Calculated properties

* (101) tetragonal tungsten silicide surface, 6.0 Å thick film: DFT (PBE) DOS near E$_F$ (about ±0.2 eV) 0.657 states/eV per atom
* orthorhombic Si$_6$Ta$_2$Ti (C222): DFT (PBE) DOS near E$_F$ (about ±0.2 eV) 0.243 states/eV per atom, modulus of rigidity (Hill average) 137.2 GPa, aggregate Young's modulus Y (VRH) 325.1 GPa, VRH Poisson's ratio 0.184, polycrystalline P-wave velocity 6.942 km s⁻¹, aggregate shear-wave velocity V$_S$ 4.318 km s⁻¹
* orthorhombic ordered PtGe$_{0.5}$Si$_{0.5}$ (Pmc2$_1$): DFT (PBE) DOS near E$_F$ (about ±0.2 eV) 0.248 states/eV per atom
* (010) orthorhombic CoGeNiSi surface (Pmn2$_1$), 5.3 Å thick film: DFT (PBEsol) DOS near E$_F$ (about ±0.2 eV) 1.033 states/eV per atom
* L12 PtAu3 (Pm-3m), (111) surface, 9.3 Å film: r2SCAN meta-GGA (remark: doubtful) DOS near E$_F$ (about ±0.2 eV) 0.425 states/eV per atom
* AgAl (R-3m): DFT-LDA DOS near E$_F$ (about ±0.2 eV) 0.337 states/eV per atom
* (100) orthorhombic ordered RuP$_{0.5}$Sb$_{0.5}$ surface (Pmn2$_1$), 9.4 Å thick film: r2SCAN meta-GGA DOS near E$_F$ (about ±0.2 eV) 0.661 states/eV per atom
* (100) orthorhombic ordered Ti$_{0.5}$Zr$_{0.5}$ surface (Pmmn), 9.2 Å thick film: DFT (PBEsol) DOS near E$_F$ (about ±0.2 eV) 1.381 states/eV per atom